First-principles data

RPBE on rescaled rev-vdW-DF2 geometries gives a layer of atomic F on the Ru/Si-terminated CsCl-type RuSi(110) surface (5.5 fluorine atoms per square nanometer) (remark: the same calculation in rev-vdW-DF2 missed its lab check on pure metals; metastable, as a structure with another adatom moved lies lower) a mean adsorption energy per F atom, F taken from gaseous HF minus ½ H2, negative if exothermic of -0.59 eV.
r²SCAN+rVV10 on rescaled rev-vdW-DF2 geometries predicts that an adsorbed layer of atomic fluorine on the Al-terminated RuAl(100) surface (9.8 fluorine atoms per square nanometer) (remark: the same calculation in rev-vdW-DF2 missed its lab check on pure metals) has a mean adsorption energy per F atom, F taken from gaseous HF minus ½ H2, negative if exothermic of -1.82 eV.